{"compound": "Y2IrNi", "space_group": "Fm-3m, cubic", "system": "Ca dopant on an Y site (Ca_Y), sublattice concentration 1/16", "method": "r²SCAN", "unit cell dimension a [Å]": 6.790, "average distance from the dopant site to its 8 nearest neighbors [Å]": 3.011, "per-atom volume change ΔV/V0 [%]": -0.069}
{"compound": "chalcopyrite MgGeP2", "system": "Pd dopant on a Mg site (Pd_Mg), sublattice concentration 1/8", "method": "r²SCAN", "unit cell dimension a [Å]": 5.791, "unit-cell edge length c [Å]": 10.31, "average distance from the dopant site to its 4 nearest neighbors [Å]": 2.372, "per-atom volume change ΔV/V0 [%]": -1.729}
{"compound": "Sr2AuAl7", "space_group": "P4mm, tetragonal", "system": "Ga dopant on an Al site (Ga_Al) (site 1 of 5), sublattice concentration 1/28", "method": "r²SCAN", "unit cell dimension a [Å]": 4.347, "unit-cell edge length c [Å]": 11.45, "average distance from the dopant site to its 5 nearest neighbors [Å]": 2.675, "per-atom volume change ΔV/V0 [%]": -0.224}
{"compound": "Hf2WAl3", "space_group": "R-3m, rhombohedral", "system": "Si dopant on an Al site (Si_Al), sublattice concentration 1/12", "method": "r²SCAN", "unit cell dimension a [Å]": 5.246, "unit-cell edge length c [Å]": 13.06, "average distance from the dopant site to its 6 nearest neighbors [Å]": 2.609, "per-atom volume change ΔV/V0 [%]": -0.879}